| Compound | Space group | System | Theory | Result |
|---|---|---|---|---|
| Mg3Rh4B2 | P2/m | - | DFT (r2SCAN) | rigidity modulus 66 GPa; elastic modulus (E) 172 GPa |
| BaGaAlS4 | Fddd, No. 70 | elements: metals | r²SCAN+rVV10 | minimum site-exchange energy of two unlike atoms 0.00 eV |
| Bi2SnSe4 | R-3m, No. 166 | - | DFT (r2SCAN) | calculated density 6.87 g/cc; formation energy with respect to competing phases 12 meV atom⁻¹; atomization energy per atom 2.99 eV atom⁻¹ |
| BTe | P63/mmc, No. 194 | - | hybrid DFT (HSE06) | calculated minimum direct band gap 3.10 eV |
| Bi3InO6 (001) surface | Cmc21, No. 36 | - | DFT (r2SCAN) | surface energy σ 0.48 J/m2 |
| Ca3NiPd | P21/m | - | DFT (r2SCAN) | ΔHf -0.34 eV atom⁻¹ |
| La2ZnSi | P21/m, No. 11 | - | DFT (r2SCAN) | mean E_vac for a set of vacancies 1.72 eV |
| Cu12SbO4(PO4)3 | P3m1, No. 156 | - | r²SCANh | calculated Eg 0.58 eV |
| Ti7Te | Fm-3m | - | DFT (PBEsol) | rigidity modulus 40 GPa; elastic modulus (E) 109 GPa |
| In24RuSi11S36 | P1 | - | r²SCAN+rVV10 | calculated density 4.06 g/cc; formation energy with respect to competing phases 134 meV atom⁻¹; atomization energy per atom 3.80 eV atom⁻¹ |
| Ti8W2Os (11-1) surface | C2/m, No. 12 | - | DFT (r2SCAN) | surface energy σ 2.22 J/m2 |
| Ga2SiTe | I-42d, No. 122 | O_i defect | DFT (r2SCAN) | interstitial oxygen binding energy 2.55 eV; relaxation volume of one O interstitial 15.0 Å3; change in total magnetic moment of the cell on adding one O atom 0.00 μB |